Computed values

[TASK] cubic TiRuIrAl [F-43m]: m_e* = 0.29 m_e